DFT results

At the r2SCAN+SOC level, Na2Ni2TiS4 [#12] shows a magnetic anisotropy constant of 0.23 MJ/m³ and a magnetic anisotropy energy of 0.11 meV per magnetic atom.
According to r2SCAN, La6IrAu2 [#14] has a field gradient Vzz (Ir) of -13.2 ×10²¹ V/m², a field gradient's asymmetry (Ir) of 0.92, a quadrupole coupling size (Ir) of 260 MHz, a highest NQR line (Ir) of 147 MHz, a field gradient Vzz (Au) of -14.2 ×10²¹ V/m² and a field gradient's asymmetry (Au) of 0.85.
At the r2SCAN level, iridium-193 Mössbauer spectra of Mg4IrPt3 [#123] shows a quadrupole splitting (Ir) of 0.21 mm/s, a field gradient Vzz (Ir) of 1.36 ×10²¹ V/m² and a field gradient's asymmetry (Ir) of 0.00.
According to r2SCAN+rVV10 and r2SCAN, SiSeS [#46] has a hole polaron mass of 2.4 m_e.
According to r2SCAN+rVV10, TeS [#1] (T = 300 K) has a median speed (heat carriers along the worst direction) of 0.89 km/s.
At the HSE06 level, Cs3BiF7 [#8] shows a theoretical band gap of 1.38 eV.
At the r2SCAN+SOC level, Ce(SO4)2·4H2O [#70] (remark: The undoped crystal's own electrons and holes change the coefficient by 10 μV/K or more up to 10¹⁸ per cm³ at 900 K, and the second set's often at heavier doping and lower temperature too. Those values hang on the gap, and on giving electrons and holes the same relaxation time. r2SCAN usually makes a gap too narrow. HSE06 gives these bands a gap of 2.56 eV; The holes are so heavy that they may hop rather than move in bands, which the calculation assumes) shows a undoped Seebeck coefficient (a, 600 K) of 1166 μV/K and a undoped Seebeck coefficient (b, 600 K) of 1008 μV/K.
At the r2SCAN level, a Si channel with an a-Al0.8Hf0.2O1.6 dielectric (remark: a learned potential made the glass; this method failed its lab check) shows an insulator density of 4.668 g/cm³ and an insulator's optical permittivity of 3.088.
At the r2SCAN+U level, Y3Fe2Al3O12 garnet (T = 300 K) shows a frequency below which heat is carried (50%) of 59 cm-1 and a frequency below which heat is carried (90%) of 137 cm-1.
At the r2SCAN level, iridium-193 Mössbauer spectra of IrPt4Zn5 [#123] shows a quadrupole splitting (Ir) of 1.81 mm/s, a field gradient Vzz (Ir) of 11.7 ×10²¹ V/m² and a field gradient's asymmetry (Ir) of 0.00.
According to r2SCAN, NaHgPO4 [#63] has a field gradient Vzz (Hg) of -44.5 ×10²¹ V/m² and a field gradient's asymmetry (Hg) of 0.46.
According to r2SCAN+rVV10, ZnMnTeSe [#160] has a rms displacement at 298 K (Se, c) of 0.123 Å and a rms displacement at 298 K (Se, perpendicular to c) of 0.120 Å.
At the r2SCAN level, ErAcO3 [#62] (remark: 4f levels left out) shows a formation energy with spin-orbit coupling of -3.807 eV/atom.
According to r2SCAN+rVV10, Cs3U2S7 [C2/m] has a magnetic moment of 0.08 μB per atom.
According to r2SCAN, IrPdPt6 [#123] has a Curie temperature of 160 K and a Curie Weiss temperature of 183 K.
At the r2SCAN+rVV10 shifted to the HSE06 gap level, C18H10O3S3 [P-1] shows a direct absorption at 589 nm of 8.4 per μm.
According to r2SCAN with HSE06 band edges, Co on Ba's site in rock-salt BaO [Fm-3m] (remark: further charges may be stable) has a zero phonon line (hole capture at charge -1) of 1.98 eV.
According to r2SCAN with HSE06 band edges, O on F's site in Ca4Si2O7F2 [P21/c] (site 4e at 0.43 0.51 0.6, in the growth that favours it most) has a formation energy with Fermi level at valence band top (charge +2) of 1.19 eV, a formation energy with Fermi level at valence band top (charge +1) of 0.74 eV, a formation energy with Fermi level at valence band top (charge 0) of 1.76 eV and a formation energy with Fermi level at valence band top (charge -1) of 3.47 eV.
According to r2SCAN+U, Sr2La3Ti2O10 [#6] has an electrons per atom (filled shells, La 5d) of 1.2, a band centre from the valence band top (filled shells, La 5d) of -5.15 eV, an electrons per atom (filled shells, La 4f) of 0.2, a band centre from the valence band top (filled shells, La 4f) of -4.22 eV, an electrons per atom (filled shells, Ti 3d) of 2.0 and a band centre from the valence band top (filled shells, Ti 3d) of -4.82 eV.
According to r2SCAN, Y2FeAl3 [R-3m] has a plasma frequency of 3.91 eV, a rms Fermi velocity of 4.20 ×10⁵ m/s, a resistivity times mean free path of 14.9 ×10⁻¹⁶ Ω m², a lowest plasma frequency of 3.80 eV, a highest plasma frequency of 4.14 eV and a resistivity times mean free path along best axis of 13.0 ×10⁻¹⁶ Ω m².
According to HSE06, a phosphorus–yttrium defect pair (P_Ge–Y_Ge) in alpha-quartz GeO2 [#152] has a net spin moment (charge +1) of 1 μB and a net spin moment (charge 0) of 0 μB.
According to r2SCAN, CsYb2F7 [#65] has a theoretical least direct gap of 1.11 eV.
According to HSE06+SOC, TaNiB2 [Pnma] has a undoped Seebeck coefficient with scattering by density of states (300 K) of -6 μV/K.
According to r2SCAN, MgRh2IrO6 [#146] has a field gradient Vzz (Ir) of 31.7 ×10²¹ V/m² and a field gradient's asymmetry (Ir) of 0.00.